Calculated properties

compound	system	theory	remark	electric quadrupole interaction constant C_Q(⁶⁷Zn) [MHz]	asymmetry ηQ of the quadrupole coupling tensor
amorphous InGaZnO4 quenched at 270 K/ps	Zn atom (bonded to 4 O at 1.94 to 2.03 Å), quenched, defect-free, sample ID 7	r²SCAN	such values missed their lab check; a learned potential made the glass	27.3	0.08